DFT results

Compound & System & Theory & Remark & Solute segregation energy, referenced to a substitutional site in bulk IrAl (negative values favour segregation) [eV] \\
\hline
Al-substituting Si at the [001] symmetric tilt Σ5 (310) grain boundary in CsCl-type IrAl & on an Al site at a distance of 2.0 Å from the grain boundary plane, 1 solute atom per 0.85 nm² of boundary & r2SCAN meta-GGA & not checked against measurements & -0.64 \\